At the DFT-r2SCAN level, orthorhombic CuRu2Sc3 [Cmmm] shows an abs. cross section per particle volume (small sphere in water, 400–700 nm) of 16 μm²/μm³ and an abs. cross section per particle volume (small sphere in water, 700–1350 nm) of 6.7 μm²/μm³. According to DFT-r2SCAN, Ca3Au5 [P-62m] has an abs. cross section per particle volume (small sphere in water, 400–700 nm) of 28 μm²/μm³ and an abs. cross section per particle volume (small sphere in water, 700–1350 nm) of 9.0 μm²/μm³.